{"formula": "(0001)-oriented hexagonal La₂O₃ with a hydroxylated surface carrying 10.0 OH sites per nm²", "case": "Ti atom (in Cl3Ti; bonded to 3 Cl, and to 3 O of the surface) of the adsorbed product of the step O-H* + TiCl4 → O-TiCl3* + HCl, adsorption density 0.83 nm⁻²", "xc": "r2SCAN ΔSCF on r2SCAN+rVV10 geometries", "remark": "its lab check passed, but had no case like this; one of several forms of this termination; the surface is metastable, as it has a lower form; its calibration, in a metal, may not carry over; the product may have lower forms; a little less sure, as it converged slowly; less sure for a transition metal in a compound", "Ti 2p3/2 BE (vs. E_vac of the adsorbate-free surface, one-point calibration to experiment) [eV]": 461.15}
{"formula": "the reaction AlH(CH3)2* → Al(CH3)2* + H* on Al/Rh-terminated RhAl(110) precovered with 15.8 Rh per nm²", "case": "1.01 nm² cell", "xc": "rev-vdW-DF2", "remark": "this method puts whole depositions too far uphill; a bond is so stretched that an adsorbate may be little more than its pieces; a pose with a barely broken bond is lower; an adsorbed state may be short-lived; it may split as it lands", "energy of reaction with all species adsorbed separately [eV]": 0.10}
{"formula": "initially bare cubic TaN(100), then modified (added F: 2.6 per nm²)", "case": "recoil ejection of F from the surface, kick along the outward normal to the F atom, which has 1 F-Ta bond to the surface and is outermost, 0.77 nm² cell at 0 K, one trajectory after a recoil of 6.326 eV", "xc": "r2SCAN molecular dynamics", "remark": "the fragment may still share charge with the slab where its flight was stopped", "m(F) within the atomic spheres at t = 6.99 fs [μB]": 0.00, "m(F) within the atomic spheres at t = 15.15 fs [μB]": 0.00, "m(F) within the atomic spheres at t = 23.18 fs [μB]": 0.01, "m(F) within the atomic spheres at t = 34.36 fs [μB]": 0.26, "m(F) within the atomic spheres at t = 46.91 fs [μB]": 0.36}
{"formula": "single Ir adatom on one-layer MoSe₂", "xc": "GGA-PBEsol", "remark": "the same calculation in r2SCAN+rVV10 missed its lab check on barriers", "Ea for hopping along the fast-diffusion direction [eV]": 1.254}